Calculated properties

monoclinic B$_{3}$Al$_{3}$As$_{3}$Bi$_{2}$Sb [Cm, No. 8] / GGA-PBE / volume per atom: 22.1 Å^3/atom